| formula | symmetry | system | theory | smallest vertical quasi-particle gap at the G₀W₀ level with an r²SCAN reference [eV] | minimum direct gap minus fundamental gap from G0W0 on top of r2SCAN [eV] |
|---|---|---|---|---|---|
| tetragonal Cs2PdGeO4 | P42/m, No. 84 | start: r²SCAN | G0W0@r2SCAN | 2.29 | 0.00 |